Simulation summary

melt-quenched amorphous InGaZnO4 (quench rate 3 K/ps), In atom (bonded to 5 O at 2.05 to 2.31 Å), non-defective cell, melt-quench realization 1 | DFT-r2SCAN (remark: such values missed their lab check, which had only other elements; a learned potential made the glass; the sign means little, as η is near 1) | quadrupole coupling constant C_Q of ¹¹⁵In -275 MHz | asymmetry ηQ of the quadrupole coupling tensor 0.97
a-InGaZnO (In:Ga:Zn = 2:1:1), In atom (bonded to 4 O; to 5 O without the defect; 2.67 Å from the defect) at an O vacancy holding one H (charge -1; as H on metal; the missing O was bonded to 4 In; nearest metals In at 1.9 Å, In at 2.4 Å, In at 2.7 Å, In at 2.9 Å and In at 3.5 Å) | DFT-r2SCAN (remark: such values missed their lab check, which had only other elements; a learned potential made the glass; it may ionize in a larger cell; metals trap two of the electrons, and in HSE06 such forms are almost never as stable as charge +1) | quadrupole coupling constant C_Q of ¹¹⁵In -255 MHz | asymmetry ηQ of the quadrupole coupling tensor 0.33
amorphous InZnO_x (In/Zn = 1/2), In atom (neighbours O at 2.07, 2.11, 2.12, 2.16 and 2.16 Å; nearest metal Zn at 2.99 Å; 2.58 Å from the defect) at interstitial H (charge +1; as a hydroxyl; nearest metals Zn at 2.5 Å, Zn at 2.6 Å, In at 2.6 Å, In at 2.6 Å and Zn at 2.8 Å) | HSE06 on r2SCAN geometries (remark: such values missed their lab check, which had only other elements; a learned potential made the glass) | quadrupole coupling constant C_Q of ¹¹⁵In 302 MHz | asymmetry ηQ of the quadrupole coupling tensor 0.21
amorphous InGaO_x (In/Ga = 1/2), In atom (bonded to 5 O; 2.86 Å from the defect) at interstitial H (charge +1; as a hydroxyl; nearest metals Ga at 2.5 Å, In at 2.6 Å, In at 2.6 Å, In at 2.9 Å and In at 2.9 Å) | LAK on r2SCAN geometries (remark: such values missed their lab check, which had only other elements; a learned potential made the glass; includes a lasting rearrangement of the glass; the sign means little, as η is near 1) | quadrupole coupling constant C_Q of ¹¹⁵In -183 MHz
amorphous In-Zn oxide (In:Zn = 5:1), In atom (bonded to 6 O; 3.74 Å from the defect) at interstitial H (charge -1; as a hydroxyl; nearest metals Zn at 2.4 Å, Zn at 2.5 Å, In at 2.7 Å, In at 2.7 Å and In at 3.5 Å) | LAK on r2SCAN geometries (remark: such values missed their lab check, which had only other elements; a learned potential made the glass; it may ionize in a larger cell; metals trap two of the electrons, and in HSE06 such forms are almost never as stable as charge +1; includes a lasting rearrangement of the glass) | quadrupole coupling constant C_Q of ¹¹⁵In 174 MHz
amorphous In-Zn oxide (In:Zn = 1:3), In atom (bonded to 6 O; 3.36 Å from the defect) at interstitial H (charge +1; as a hydroxyl; nearest metals Zn at 2.5 Å, Zn at 2.5 Å, Zn at 2.6 Å, Zn at 2.6 Å and Zn at 2.6 Å) | DFT-r2SCAN (remark: such values missed their lab check, which had only other elements; a learned potential made the glass; includes a lasting rearrangement of the glass) | quadrupole coupling constant C_Q of ¹¹⁵In -180 MHz | asymmetry ηQ of the quadrupole coupling tensor 0.20
amorphous In-Ga oxide (In:Ga = 1:1), In atom (bonded to 6 O at 2.09 to 2.39 Å), defect-free, quenched sample 3 | DFT-r2SCAN (remark: such values missed their lab check, which had only other elements; a learned potential made the glass) | quadrupole coupling constant C_Q of ¹¹⁵In -155 MHz | asymmetry ηQ of the quadrupole coupling tensor 0.78
a-InGaZnO (In:Ga:Zn = 2:1:2), In atom (bonded to 5 O; 2.51 Å from the defect) at interstitial H (charge +1; as a hydroxyl; nearest metals In at 2.5 Å, In at 2.7 Å, In at 2.8 Å, Zn at 2.8 Å and In at 2.9 Å) | HSE06 on r2SCAN geometries (remark: such values missed their lab check, which had only other elements; a learned potential made the glass; includes a lasting rearrangement of the glass) | quadrupole coupling constant C_Q of ¹¹⁵In 216 MHz
a-InGaZnO (In:Ga:Zn = 10:1:1), In atom (bonded to 6 O at 2.02 to 2.49 Å), non-defective cell, melt-quench realization 1 | DFT-r2SCAN (remark: such values missed their lab check, which had only other elements; a learned potential made the glass) | quadrupole coupling constant C_Q of ¹¹⁵In -349 MHz | asymmetry ηQ of the quadrupole coupling tensor 0.20
amorphous In-Ga oxide (In:Ga = 2:1), In atom (bonded to 5 O; to 6 O without the defect; 2.81 Å from the defect) at interstitial H (charge +1; as a hydroxyl; nearest metals Ga at 2.4 Å, In at 2.4 Å, Ga at 2.6 Å, Ga at 2.6 Å and In at 2.8 Å) | LAK on r2SCAN geometries (remark: such values missed their lab check, which had only other elements; a learned potential made the glass; includes a lasting rearrangement of the glass) | quadrupole coupling constant C_Q of ¹¹⁵In -253 MHz
a-InGaZnO (In:Ga:Zn = 5:1:6), In atom (with a share of the trapped electrons; neighbours O at 2.11, 2.13, 2.16 and 2.65 Å; nearest metal In at 2.78 Å; 4.52 Å from the defect) at interstitial H (charge -1; as a hydroxyl; nearest metals Zn at 2.4 Å, In at 2.6 Å, In at 2.8 Å, In at 2.9 Å and In at 3.1 Å) | LAK on r2SCAN geometries (remark: such values missed their lab check, which had only other elements; a learned potential made the glass; metals trap two of the electrons, and in HSE06 such forms are almost never as stable as charge +1; includes a lasting rearrangement of the glass) | quadrupole coupling constant C_Q of ¹¹⁵In 254 MHz | asymmetry ηQ of the quadrupole coupling tensor 0.78
a-InGaZnO (In:Ga:Zn = 3:1:2), In atom (bonded to 5 O at 2.08 to 2.25 Å), non-defective cell, melt-quench realization 1 | LAK on r2SCAN geometries (remark: such values missed their lab check, which had only other elements; a learned potential made the glass) | quadrupole coupling constant C_Q of ¹¹⁵In -133 MHz
amorphous InZnO_x (In/Zn = 1/1), In atom (bonded to 5 O; to 6 O without the defect; 2.48 Å from the defect) at an O vacancy holding two H (charge +2; as one H on metal and a hydroxyl; the missing O was bonded to 2 In and 1 Zn; nearest metals Zn at 1.9 Å, In at 2.0 Å, In at 2.3 Å, In at 3.2 Å and In at 3.4 Å) | HSE06 on r2SCAN geometries (remark: such values missed their lab check, which had only other elements; a learned potential made the glass) | quadrupole coupling constant C_Q of ¹¹⁵In 273 MHz
glassy In2O3, In atom (bonded to 4 O; to 5 O without the defect; 2.48 Å from the defect) at an O vacancy (charge 0; the missing O was bonded to 3 In; nearest metals In at 1.8 Å, In at 1.8 Å, In at 2.5 Å, In at 3.4 Å and In at 3.7 Å) | HSE06 on r2SCAN geometries (remark: such values missed their lab check, which had only other elements; a learned potential made the glass) | quadrupole coupling constant C_Q of ¹¹⁵In 364 MHz
a-InGaZnO (In:Ga:Zn = 2:1:3), In atom (bonded to 5 O; 3.42 Å from the defect) at an O vacancy holding one H (charge -1; as H on metal; the missing O was bonded to 1 In, 1 Ga and 2 Zn; nearest metals In at 1.9 Å, Ga at 1.9 Å, Zn at 2.4 Å, Zn at 2.4 Å and Zn at 3.4 Å) | HSE06 on r2SCAN geometries (remark: such values missed their lab check, which had only other elements; a learned potential made the glass; it may ionize in a larger cell; metals trap two of the electrons, and in HSE06 such forms are almost never as stable as charge +1) | quadrupole coupling constant C_Q of ¹¹⁵In 266 MHz
a-InGaZnO (In:Ga:Zn = 3:2:1), In atom (bonded to 5 O; 3.68 Å from the defect) at interstitial H (charge +1; as a hydroxyl; nearest metals Ga at 2.4 Å, In at 2.6 Å, In at 2.9 Å, In at 2.9 Å and In at 3.1 Å) | DFT-r2SCAN (remark: such values missed their lab check, which had only other elements; a learned potential made the glass; includes a lasting rearrangement of the glass) | quadrupole coupling constant C_Q of ¹¹⁵In -403 MHz | asymmetry ηQ of the quadrupole coupling tensor 0.20
amorphous InGaO_x (In/Ga = 3/1), In atom (bonded to 6 O at 2.09 to 2.28 Å), non-defective cell, melt-quench realization 1 | HSE06 on r2SCAN geometries (remark: such values missed their lab check, which had only other elements; a learned potential made the glass; the sign means little, as η is near 1) | quadrupole coupling constant C_Q of ¹¹⁵In -142 MHz
a-InGaZnO (In:Ga:Zn = 4:2:3), In atom (bonded to 6 O; 3.75 Å from the defect) at interstitial H (charge -1; as a hydroxyl; nearest metals Ga at 2.4 Å, Zn at 2.6 Å, Zn at 2.8 Å, In at 2.9 Å and Ga at 3.0 Å) | LAK on r2SCAN geometries (remark: such values missed their lab check, which had only other elements; a learned potential made the glass; metals trap two of the electrons, and in HSE06 such forms are almost never as stable as charge +1) | quadrupole coupling constant C_Q of ¹¹⁵In 150 MHz
amorphous In-Ga-Zn oxide (In:Ga:Zn = 1:1:2), In atom (neighbours O at 2.03, 2.11, 2.18, 2.22 and 2.31 Å; nearest metal In at 3.00 Å; 2.0 Å from the defect) at an O vacancy (charge +2; the missing O was bonded to 2 In and 2 Zn; nearest metals In at 2.0 Å, Zn at 2.4 Å, In at 2.5 Å, Zn at 3.2 Å and Zn at 3.3 Å) | HSE06 on r2SCAN geometries (remark: such values missed their lab check, which had only other elements; a learned potential made the glass; includes a lasting rearrangement of the glass) | quadrupole coupling constant C_Q of ¹¹⁵In -350 MHz | asymmetry ηQ of the quadrupole coupling tensor 0.54
a-InGaZnO (In:Ga:Zn = 5:1:3), In atom (bonded to 5 O; 3.76 Å from the defect) at interstitial H (charge -1; as H on metal; nearest metals In at 1.8 Å, In at 2.3 Å, In at 2.4 Å, Zn at 2.7 Å and In at 3.4 Å) | LAK on r2SCAN geometries (remark: such values missed their lab check, which had only other elements; a learned potential made the glass; usually not the lowest form at this charge; includes a lasting rearrangement of the glass; the sign means little, as η is near 1) | quadrupole coupling constant C_Q of ¹¹⁵In 243 MHz
amorphous In-Ga-Zn oxide (In:Ga:Zn = 1:3:6), In atom (with a share of the trapped electrons; neighbours O at 2.23, 2.26, 2.33 and 2.43 Å; nearest metal Zn at 2.97 Å; 3.5 Å from the defect) at interstitial H (charge -1; as a hydroxyl; nearest metals Zn at 2.5 Å, Zn at 2.6 Å, In at 2.7 Å, Ga at 3.0 Å and Zn at 3.0 Å) | LAK on r2SCAN geometries (remark: such values missed their lab check, which had only other elements; a learned potential made the glass; it may ionize in a larger cell; metals trap two of the electrons, and in HSE06 such forms are almost never as stable as charge +1; includes a lasting rearrangement of the glass) | quadrupole coupling constant C_Q of ¹¹⁵In -250 MHz | asymmetry ηQ of the quadrupole coupling tensor 0.47
a-InGaZnO (In:Ga:Zn = 3:1:1), In atom (bonded to 6 O; 3.89 Å from the defect) at an O vacancy holding one H (charge -1; as H on metal; the missing O was bonded to 3 In and 1 Ga; nearest metals Ga at 1.4 Å, In at 2.0 Å, In at 2.5 Å, In at 3.6 Å and Ga at 3.9 Å) | HSE06 on r2SCAN geometries (remark: such values missed their lab check, which had only other elements; a learned potential made the glass; metals trap two of the electrons, and in HSE06 such forms are almost never as stable as charge +1) | quadrupole coupling constant C_Q of ¹¹⁵In 172 MHz
a-InGaZnO (In:Ga:Zn = 2:2:1), In atom (bonded to 6 O; 3.20 Å from the defect) at interstitial H (charge +1; as a hydroxyl; nearest metals In at 2.6 Å, Ga at 2.6 Å, In at 2.7 Å, Ga at 2.7 Å and Ga at 3.0 Å) | LAK on r2SCAN geometries (remark: such values missed their lab check, which had only other elements; a learned potential made the glass) | quadrupole coupling constant C_Q of ¹¹⁵In 113 MHz
amorphous In-Ga-Zn oxide (In:Ga:Zn = 1:3:2), In atom (with a share of the trapped electrons; neighbours O at 2.07, 2.11, 2.14 and 2.50 Å; nearest metal Ga at 2.78 Å; 1.57 Å from the defect) at an O vacancy (charge 0; the missing O was bonded to 2 In and 1 Ga; nearest metals In at 1.6 Å, Ga at 1.9 Å, In at 2.0 Å, Ga at 3.2 Å and Ga at 3.2 Å) | LAK on r2SCAN geometries (remark: such values missed their lab check, which had only other elements; a learned potential made the glass) | quadrupole coupling constant C_Q of ¹¹⁵In -172 MHz | asymmetry ηQ of the quadrupole coupling tensor 0.53